[DFT (r2SCAN)] CaMg₁₅ (No. 187): worst-axis resistivity scaling figure of merit ρ0 × λ = 18.4 ×10⁻¹⁶ Ω m²
[DFT (r2SCAN)] Mo₂Cr₄Al₃C₃ (No. 15): molybdenum 4d density of states at the Fermi energy per eV per molybdenum atom = 0.61, chromium 3d density of states at the Fermi energy per eV per chromium atom = 0.87, aluminum 3p density of states at the Fermi energy per eV per aluminum atom = 0.074, carbon 2p density of states at the Fermi energy per eV per carbon atom = 0.073
[r2SCAN+U] RaCr(AsO4)2 (C2/m): paramagnetic Curie–Weiss temperature = -9.0 K
[DFT (r2SCAN)] Rb₄Hf₅O₁₂ (No. 164): valence-band hole effective mass within the ab plane = 1.6 m0
[DFT (r2SCAN)] MoPd₄Pt (No. 10): mean interband ε″ (800–2500 nm) = 74
[r2SCAN+rVV10] Bi2S6O21 (P-1): me* = 2.40 m0
[r2SCAN+rVV10] RaIrCl6 (C2/c): closest Ir–Cl contact distance = 2.30 angstrom, closest Ra–Cl contact distance = 3.27 angstrom
[hybrid DFT (HSE06)] BiOF (No. 62): calculated band-gap energy = 4.57 eV; vs lab value: BiOF (P4/nmm): band gap 3.6 eV (approximate value)
[DFT (r2SCAN)] Y₂NiZn (No. 38): N(EF) = 0.85 per eV per atom
[DFT (r2SCAN)] La₂Co₂Al (No. 15): nearest-neighbour spacing d(Co–Co) = 2.38 angstrom, closest Co–Al contact distance = 2.60 angstrom, closest La–Co contact distance = 2.90 angstrom
[r2SCAN+rVV10] Sn₃As₄ (No. 12): plasma energy = 4.51 eV, root-mean-square Fermi velocity = 8.13 ×10⁵ m/s, λ × ρ0 = 21.1 ×10⁻¹⁶ Ω m², minimum plasma energy ħω_p = 2.05 eV, maximum Drude plasma frequency = 5.80 eV, product of bulk resistivity and mean free path (ρ0λ) along the optimal axis = 12.9 ×10⁻¹⁶ Ω m²
[r2SCAN+U+rVV10] CsLiMoBr₆ (No. 5): hole mass mh at 12 degrees from [10−1] = 5.5 m0, mh* along b = 6.0 m0, hole mass mh at 2 degrees from [101] = 8.5 m0
[DFT (r2SCAN)] Cd₂PaVO₆ (No. 146): VB effective density of states at room temperature = 2.6e+20 per cm³, splitting between the top valence band and the next same-spin band = 0.14 eV, E_VBM − E_VBM(opposite spin) = 2.48 eV
[DFT (r2SCAN)] Rb₂H(BH₄) (No. 44): mh* (∥ c) = 4.9 m0, mh* along b = 6.3 m0, hole mass along the a-axis = 7.3 m0
[DFT (r2SCAN)] TiTa8W2 (C2/m): stiffness matrix element C11 = 312 GPa, stiffness matrix element C12 = 167 GPa, stiffness matrix element C13 = 148 GPa, stiffness matrix element C22 = 310 GPa, stiffness matrix element C23 = 146 GPa, stiffness matrix element C33 = 314 GPa
[DFT (r2SCAN)] SrCaLa₂In₄ (No. 166): unscreened free-carrier plasma energy ħω_p = 4.26 eV, energy of the lowest-lying plasmon = 10.23 eV, localized surface plasmon resonance quality factor −ε1/ε2 at 633 nm = 0.26, solar absorptance of an opaque sample = 39 %, daylight transmittance of a 10 nm film = 21 %, width of the hyperbolic region = 0.00 eV
[DFT (r2SCAN)] BaNbSbO₆ (No. 163): bulk modulus = 92 GPa
[r2SCAN+rVV10] K₂NpS₄ (No. 139): closest Np–S contact distance = 2.43 angstrom, closest K–S contact distance = 3.17 angstrom
[DFT (r2SCAN)] Y3CuS2 (Immm): Vzz at the Cu nucleus = 2.84 ×10²¹ V/m², ηQ(Cu) = 0.23, absolute value of the nuclear quadrupole coupling constant of copper = 15.1 MHz, highest-frequency Cu NQR line = 7.63 MHz, Vzz at the S nucleus = -0.16 ×10²¹ V/m², ηQ(S) = 0.27
[DFT (r2SCAN)] SrPd₂Ga₃ (No. 63): average Bader volume of Sr = 19.7 Å^3, average Bader volume of Pd = 20.7 Å^3, average Bader volume of Ga = 18.0 Å^3
[DFT (r2SCAN)] TiFe₂Ir (No. 123): volume-normalized absorption cross section of a small nanosphere in water (400–700 nm) = 9.4 μm²/μm³, volume-normalized absorption cross section of a small nanosphere in water (700–1350 nm) = 3.3 μm²/μm³
[r2SCAN+rVV10] C₁₄H₁₁O₄Rb (No. 15): Pugh's ratio B/G = 2.47, speed of longitudinal sound waves = 3.46 km s⁻¹, S-wave velocity VS = 1.77 km s⁻¹, average speed of sound = 1.98 km s⁻¹, Debye characteristic temperature = 273 K, minimum lattice thermal conductivity = 0.83 W/(m K)
[r2SCAN+rVV10] LaIn₂SnTe₄ (No. 10): La 5d orbital occupancy per atom = 1.9, La 4f orbital occupancy per atom = 0.2, occupied La 4f band center relative to the Fermi level = -1.75 eV, In 5s orbital occupancy per atom = 1.7, occupied In 5s band center relative to the Fermi level = -3.77 eV, In 5p orbital occupancy per atom = 1.3
[DFT (r2SCAN)] La₂NiPt₃Zn₄ (No. 115): Pt 5d orbital occupancy per atom = 9.2, occupied Pt 5d band center relative to the Fermi level = -3.44 eV, Zn 3d orbital occupancy per atom = 10, occupied Zn 3d band center relative to the Fermi level = -7.39 eV